Computed values

SrMgF<sub>4</sub> (Cmc2<sub>1</sub>), -1% biaxial strain in the (001) plane | PBE | lattice parameter a: 3.934 Å | b-axis lattice constant: 14.59 Å | c: 5.754 Å | volumetric mass density: 3.780 g cm⁻³ | mean nearest-neighbour (NN) spacing: 2.066 Å | min. Sr–1NN distance: 2.477 Å; vs measured: unstrained SrMgF4 (Cmcm): density 3.9 g/cm³ (X-ray density, X-ray powder diffraction)